{"formula": "Zn3Ga2Ge3N8", "sg": "P-4", "case": "C substituting for N (next to 1 Ga, 2 Ge and 1 Zn), 1 in 16", "xc": "hybrid DFT (HSE06)", "calculated maximum gap around the Fermi energy [eV]": 1.518, "calculated electronic gap between occupied and empty levels [eV]": 0.544, "net μ_spin per cell [Bohr magnetons]": 1, "largest on-site spin moment [Bohr magnetons]": 0.388}
{"formula": "LaPtAs", "sg": "P6_3/mmc, No. 194", "case": "P-on-As substitution (P_{As}), 1 of 12 replaced", "xc": "DFT (PBEsol)", "ΔE_sub [eV]": -0.33}
{"formula": "Hf3Nb6Al5Hg", "sg": "Amm2, No. 38", "case": "intermediate pair", "xc": "HSEsol", "remark": "doubtful: it includes the strain energy of another functional's geometry", "pair interaction energy E_int (negative values indicate attraction) [eV]": -0.241}
{"formula": "SnGe9", "sg": "Imm2, No. 44", "case": "neutral interstitial O atom (O_{i}), simulation box of 30 atoms", "xc": "DFT (r2SCAN)", "density of states within about 0.4 eV of the Fermi energy [states/eV per atom]": 0.021}
{"formula": "Y4BiP3S4", "sg": "I-42m", "xc": "PET-OMat-S (machine-learned potential)", "cell volume per atom [Å³ per atom]": 21.0}
{"formula": "Ba4MgAg2", "sg": "P6_3/mmc, No. 194", "xc": "BEEF-vdW", "density of states within about 0.4 eV of the Fermi energy [states/eV per atom]": 0.986}
{"formula": "TaAlCo2Cu2", "sg": "Imm2, No. 44", "xc": "DFT (r2SCAN)", "remark": "doubtful: the cell and its end members may not have kept one structure", "mixing enthalpy with respect to F-43m TaAlCo4 and F-43m TaAlCu4 [meV/atom]": -10.52}
{"formula": "SrMnTeO6", "sg": "P312", "case": "(11-20) surface, 5.1 Å film", "xc": "hybrid DFT (HSE06)", "IP [eV]": 7.68}
{"formula": "Nb2Au", "sg": "P4/nmm", "xc": "DFT (r2SCAN)", "cell volume per atom [Å³ per atom]": 17.8}
{"formula": "CsLaIn2Br6", "sg": "R3, No. 146", "case": "neutral interstitial Li atom (Li_{i}), pure-element reservoirs, 40-atom supercell", "xc": "optPBE-vdW", "remark": "doubtful: it includes the strain energy of another functional's geometry", "E_f [eV]": -0.19}
{"formula": "(101)-oriented Y5CuGa4 surface", "sg": "P4/mmm, No. 123", "case": "t_film = 13.7 Å", "xc": "DFT-LDA", "calculated band gap Eg [eV]": 0.00}
{"formula": "BaSr4Zn", "sg": "P4/mmm, No. 123", "xc": "DFT-LDA", "min. optical phonon freq. at Γ (imag. as negative) [1/cm]": 35.31}
{"formula": "Si3C2Ge", "sg": "P1", "case": "In substituting for Si (site 1 of 6), 1 in 12", "xc": "DFT (r2SCAN)", "a [angstrom]": 3.304, "b [angstrom]": 5.964, "unit cell dimension c [angstrom]": 8.947, "avg. dopant–NN distance (3 neighbors) [angstrom]": 2.177, "relative change in volume per atom [%]": 3.530}
{"formula": "SrCa2Mg9", "sg": "R-3m, No. 166", "case": "neutral Mg-site vacancy (V_{Mg}) (site 3 of 3), simulation box of 48 atoms", "xc": "DFT (PBEsol)", "density of states within about 0.4 eV of the Fermi energy [states/eV per atom]": 0.635}
{"formula": "(110)-oriented Y3Cu surface", "sg": "P4/mmm, No. 123", "case": "t_film = 9.8 Å", "xc": "r²SCAN+SOC", "density of states within about 0.2 eV of the Fermi energy [states/eV per atom]": 1.511}
{"formula": "MgCdZnSe3", "sg": "P63mc", "case": "(10-10) surface, 7.2 Å film", "xc": "HISS", "E_vac − E_CBM [eV]": 3.60}
{"formula": "CsCl-type CoSi", "case": "Mn-on-Co substitution (Mn_{Co}), 1 of 16 replaced", "xc": "DFT (PBEsol)", "density of states within about 0.4 eV of the Fermi energy [states/eV per atom]": 0.695, "electron spin polarization in an energy window around EF [%]": -24.07, "net μ_spin per cell [Bohr magnetons]": 6.044, "largest on-site spin moment [Bohr magnetons]": 0.629}
{"formula": "Ca4Fe4P4C3N", "sg": "I4mm, No. 107", "xc": "DFT (r2SCAN)", "ΔHf [eV atom⁻¹]": -0.49}
{"formula": "(10-10)-oriented Sc2Zn2O5 surface", "sg": "P-3m1, No. 164", "case": "t_film = 5.5 Å", "xc": "HISS", "IP [eV]": 7.92}
{"formula": "KInSbH", "sg": "R3m, No. 160", "xc": "hybrid DFT (HSE06)", "ΔHf [eV atom⁻¹]": -0.33}
{"formula": "GeI2", "sg": "P-3m1, No. 164", "case": "free-standing 2D crystal, 4-layer slab", "xc": "HSE12s", "calculated minimum direct band gap [eV]": 2.671}
{"formula": "VSe2", "case": "I-on-Se substitution (I_{Se}) in a sheet, with 12.5% iodine", "xc": "PBEsol+SOC", "net μ_spin per cell [Bohr magnetons]": 2.993, "largest on-site spin moment [Bohr magnetons]": 0.806, "largest magnitude of the atomic orbital moment μL [Bohr magnetons]": 0.032}
{"formula": "CeSeH", "sg": "P6_3/mmc, No. 194", "xc": "DFT (r2SCAN)", "largest on-site spin moment [Bohr magnetons]": 0.962}
{"formula": "(11-20)-oriented MgCd2Hg2Te5 surface", "sg": "R3m, No. 160", "case": "t_film = 4.6 Å", "xc": "DFT (PBEsol)", "calculated minimum direct band gap [eV]": 1.800}
{"formula": "(100)-oriented Zr3N2 surface", "sg": "Immm, No. 71", "case": "t_film = 9.8 Å", "xc": "r²SCAN+SOC", "work function [eV]": 3.04}
{"formula": "(110)-oriented Zr3In2Al surface", "sg": "P4/mmm, No. 123", "case": "t_film = 8.7 Å", "xc": "hybrid DFT (HSE06)", "density of states within about 0.2 eV of the Fermi energy [states/eV per atom]": 0.766}
{"formula": "BaAg2GeS4", "sg": "I-42m, No. 121", "xc": "DFT (PBEsol)", "ΔHf [eV atom⁻¹]": -0.80}
{"formula": "HfZr3Bi4", "sg": "Pmmn, No. 59", "case": "neutral Zr on the Hf site (Zr_{Hf}), simulation box of 32 atoms", "xc": "rVV10", "density of states within about 0.4 eV of the Fermi energy [states/eV per atom]": 0.607}
{"formula": "(110)-oriented ScAg8 surface", "sg": "I4/mmm, No. 139", "case": "t_film = 12.2 Å", "xc": "DFT (r2SCAN)", "surface energy γ [J/m2]": 0.93}
{"formula": "BeAg2SnTe4", "sg": "I-42m, No. 121", "xc": "DFT (r2SCAN)", "a [angstrom]": 6.091, "unit cell dimension c [angstrom]": 13.09}
{"formula": "Ca2Pt4ZnSn3", "sg": "P-4m2, No. 115", "case": "neutral Pt self-interstitial (Pt_{i}), pure-element reservoirs, 30-atom supercell", "xc": "DFT (r2SCAN)", "E_f [eV]": 0.57}
{"formula": "ZrCu4Al8", "sg": "Immm, No. 71", "case": "neutral Al-site vacancy (V_{Al}) (12-fold site), simulation box of 26 atoms", "xc": "DFT (PBEsol)", "density of states within about 0.4 eV of the Fermi energy [states/eV per atom]": 0.289}